DFT results

With a mean-field microkinetic model on rev-vdW-DF2 (worse than guessing on published processes), we obtain for thermal ALD of IrSi on Si-terminated IrSi(011) (b < a < c setting) using CpIr(CO)2 followed by SiH$_2$I$_2$ (doses: 10 Pa for 2 s then 100 Pa for 10 s, with 5 s purges) (remark: this model missed its lab check; growth from the precursor alone may be false; the precursor already loosens a ligand as it lands; the model has no sink for the precursor's carbon, so any that stays limits growth; some by-products' volatility is assumed; by-products leave only because the model's crowding weakens their binding; self-limited growth, off the film's composition) a net Ir loading per cycle at T = 400 °C of 12 atoms/nm² and a net Si loading per cycle at T = 400 °C of 20 atoms/nm². Calculations on thermal ALD of iridium films on the Ir(111) substrate from the amidinate [Ir(Me-amd)(CO)$_2$] with consecutive O$_3$ and H$_2$ steps (doses: 10 Pa for 2 s then 100 Pa for 10 s then 100 Pa for 10 s, with 5 s purges, Me-amd: N,N'-dimethylacetamidinate) with a mean-field microkinetic model on rev-vdW-DF2 (worse than guessing on published processes) (remark: this model missed its lab check; the model has no sink for the precursor's carbon, so any that stays limits growth; by-products leave only because the model's crowding weakens their binding; self-limited growth) yield a net Ir loading per cycle at T = 200 °C of 1.9 atoms/nm² and a net Ir loading per cycle at T = 300 °C of 18 atoms/nm².